ordered Ta0.5Nb0.5W (C2/m), C2/m chemical order, 44% hetero-pairs / optB88-vdW / atomic volume: 16.9 Å³/atom
willemite-II silicon nitride, (001) in-plane biaxial strain of -1% / PBE0 / theoretical band gap E_g: 6.26 eV [observed: unstrained Si3N4 (amorphous): band gap 5.0 eV (298 K)]
Zn2HfSiO6 (R3) / SevenNet-l3i5 (machine-learned potential) / G_Hill: 31.60 GPa / VRH Young's modulus: 87.90 GPa / elastic modulus C11: 286.5 GPa / elastic modulus C12: 139.2 GPa / elastic modulus C13: 58.35 GPa / elastic modulus C33: 183.3 GPa
Ge2Bi2Te5 (Cm), (010) in-plane biaxial strain of +1% / PET-OMAD-S (machine-learned potential) / atomic volume: 31.9 Å³/atom